{"formula": "monoclinic ZrO2", "sg": "P21/c", "case": "Cl on O's site next to Ga on Zr's site, charge 0, on the O site with 3 Zr at 2.05 to 2.16 Å", "xc": "r²SCAN", "remark": "such values missed their lab check, which had only other elements", "initial-state chemical shift of the Zr 3d binding energy with respect to the defect-free host, averaged over 2 atoms located 3.2 Å from the center of the defect [eV]": -0.04, "defect-induced change in the 3d binding energy of one zirconium atom 3.5 Å from the center of the defect (initial-state model, relative to the perfect crystal) [eV]": 0.09}